Computed values

Task: estimate the optB86b-vdW on r2SCAN geometries result for In migration by the interstitial mechanism in IrSi (space group Pnma) (axes b < a < c) (remark: not checked against measurements).
Answer: migration barrier (along [010]) 2.16 eV, migration barrier (in all three dimensions) 2.58 eV and solution energy at the highest saddle (against bulk In) 4.90 eV

Task: estimate the r2SCAN meta-GGA result for diffusion of the pair of substitutional Cu and a vacancy on Ni sites in bulk NiAl (remark: this method missed its lab check).
Answer: migration barrier 2.82 eV

Task: estimate the PBEsol on r2SCAN geometries result for Na migration by the vacancy mechanism in TaN (space group P-62m) (on Ta's site, paired with a vacancy of Ta) (remark: not checked against measurements; activation energies built on it missed their lab check).
Answer: migration barrier (within the (001) plane) 4.10 eV, upper bound on the migration barrier (in all three dimensions) 4.53 eV and top of the highest hop in which the guest moves (above the lowest guest-vacancy pair) 1.35 eV

Q: What does optB86b-vdW on r2SCAN geometries give for migration of the W interstitial in RuSi (space group No. 221) (remark: not checked against measurements)?
A: The migration barrier (in all three dimensions) is 1.39 eV, the solution energy at the highest saddle (against bulk W) is 9.10 eV, the energy of the true interstitial above the lowest form, where it takes a host atom's site is 0.95 eV and the migration barrier as a true interstitial, never resting on a host atom's site is 0.45 eV.

Q: What does RPBE on r2SCAN geometries give for Nb vacancy diffusion in NbSi2 (space group No. 180) (self-diffusion) (remark: not checked against measurements; an upper bound; activation energies built on it missed their lab check)?
A: The migration barrier (along [001]) is 4.50 eV and the upper bound on the migration barrier (in all three dimensions) is 4.73 eV.

Q: What does DFT (PBEsol) give for diffusion of the interstitial H along the Σ7 (321)[-111] symmetric tilt grain boundary in CsCl-type RuAl (remark: not checked against measurements)?
A: The migration barrier (along [-111]) is 0.44 eV, the migration barrier (along [1-45]) is 0.62 eV, the migration barrier in the easiest direction minus the bulk's is 0.25 eV and the migration barrier in the easiest direction minus the bulk's, plus the segregation energy is -0.18 eV.

Q: What does RPBE on r2SCAN geometries give for In diffusing by the vacancy mechanism in RuTi (space group No. 221) (on Ti's site, paired with a vacancy of Ti) (remark: not checked against measurements; an upper bound; activation energies built on it missed their lab check)?
A: The migration barrier (in all three dimensions) is 2.40 eV and the top of the highest hop in which the guest moves (above the lowest guest-vacancy pair) is 2.16 eV.

Task: estimate the r2SCAN meta-GGA result for Pt migration by the interstitial mechanism in NbB2 (space group P6/mmm) (remark: not checked against measurements; the ideal crystal is unstable in this method).
Answer: migration barrier (within the (001) plane) 4.57 eV, upper bound on the migration barrier (in all three dimensions) 4.66 eV, solution energy at the highest saddle (against bulk Pt) 11.15 eV, energy of the true interstitial above the lowest form, where it takes a host atom's site 4.47 eV and migration barrier as a true interstitial, never resting on a host atom's site 0.10 eV